First-principles data

RPBE//r2SCAN+rVV10 gives the reaction O-WF5* + H2 → O-WHF4* + HF (co-reactant's ligand exchange; following O-H* + WF6 → O-WF5* + HF; the grafted W is bonded to one O of the surface) on SiO2(101) surface (α-cristobalite) bearing 4.9 OH/nm² as single silanols (1.63 nm² supercell) (remark: not checked against measurements) an adsorption energy before reaction, E(adsorbed) − E(separated) of 0.07 eV, a ΔE_rxn from the separated reactants to the separated products of 1.90 eV, an energy change from separated reactants to products still adsorbed on the surface of 1.67 eV and a desorption energy E_des (gaseous product) of 0.23 eV.
rev-vdW-DF2//r2SCAN+rVV10 predicts that the ligand transfer F* + Hacac → acac* + HF, which hands acac to a top Zn atom (originally bonded to 5 F) on (110)-oriented ZnF2 surface (1.65 nm² supercell) (remark: not checked against measurements) has an E_ads of the reactant prior to reaction (more negative = stronger binding) of -1.46 eV, a reaction energy with products still adsorbed, relative to the separated reactants of -0.56 eV and an E_rxn for the most stable form of the surface found, isolated reactants to isolated products of -0.25 eV.
HSE06-D3(BJ)//r2SCAN+rVV10 predicts that the reaction HCl(g) → Cl* + H* (dissociative adsorption) at two atoms of one trimer (bare As and bare As) on GaAs(111)B-2×2 free of foreign adsorbates (1.66 nm² supercell) (remark: not checked against measurements) has an adsorption energy before reaction, E(adsorbed) − E(separated) of -0.40 eV, an E_rxn (product vs. separated reactants) of 1.02 eV and a product energy referenced to the separated reactants, at the energetically preferred site found of 1.02 eV.
HSE06-D3(BJ)//r2SCAN+rVV10 gives the ligand transfer F* + Hacac → acac* + HF, which hands acac to a top Ga atom (originally bonded to 6 F) on hexacoordinate site on the (01-12) face of GaF3 (2.01 nm² supercell) (remark: not checked against measurements) an E_ads of the reactant prior to reaction (more negative = stronger binding) of -2.02 eV and a ΔE_rxn (separated reactants → separated products) of -1.16 eV.